First-principles data

| formula | system | method | remark | shortest bond length Co-Si [Å] | longest bond length Co-Si [Å] | bond length Co-P (to the adsorbate) [Å] |
|---|---|---|---|---|---|---|
| bare CoSi$_{2}$(111) slab whose topmost trilayer is Si–Co–Si | surface Co atom (bonded to 7 Si, and to P of the adsorbate; 2.0 Å below the adsorbate-free surface's top heavy atom) beside reacted PCl3 (split into P (on Co and Si), 2 × Cl (on Si) and Cl (on Co and Si)), adsorbate coverage of 0.91 per nm² | r²SCAN+rVV10 | other products may be lower | 2.29 | 2.66 | 2.38 |